Simulation summary

Compound; Space group; Method; Lattice constant a [Å]; lab value
rock-salt NbC; Fm-3m; RPBE; 4.504; a = 4.471 Å (NaCl type, powder, 301 K, X-ray diffraction)
B2 MgAg; Pm-3m, no. 221; LAK; 3.371; a = 3.32 Å (B2)